r²SCAN+D4 predicts that Pt$_3$Te in I4/mmm has a ΔH$_f$ of -0.11 eV atom⁻¹.
r²SCANh gives ZnAl$_2$SnN$_4$ in I-4 a ΔH$_f$ of -0.86 eV atom⁻¹.
r2SCAN meta-GGA predicts that YZrN2 in Fd-3m has a ΔH$_f$ of -1.97 eV atom⁻¹.
rev-vdW-DF2 predicts that CuS$_2$ in R3m has a ΔH$_f$ of 0.08 eV atom⁻¹.
r²SCAN+D4 predicts that ZnSe$_2$O$_5$ in Pbcn has a ΔH$_f$ of -1.06 eV atom⁻¹. In experiments on ZnSe2O5 (Pbcn), the formation enthalpy is -888.3 kJ/mol (298 K, approximate, derived from dissolution enthalpy, acid solution calorimetry).
r2SCAN meta-GGA gives Pd3AgH4 in Pbam a ΔH$_f$ of -0.07 eV atom⁻¹.
r2SCAN meta-GGA gives MgAgSb in F-43m a ΔH$_f$ of -0.27 eV atom⁻¹.
r²SCAN+rVV10 gives IrPdIn$_2$ in P2$_1$ a ΔH$_f$ of -0.33 eV atom⁻¹.
r²SCAN+rVV10 predicts that La$_2$SiAs in Cmcm has a ΔH$_f$ of -1.29 eV atom⁻¹.
revTPSS predicts that InTi$_2$O$_5$ in C2/m has a ΔH$_f$ of -2.63 eV atom⁻¹.
r²SCAN+rVV10 gives PbCd(BO$_3$)$_2$ in R-3 a ΔH$_f$ of -1.94 eV atom⁻¹.
r2SCAN meta-GGA gives CaLaAlSiO$_6$ in F-43m a ΔH$_f$ of -3.37 eV atom⁻¹.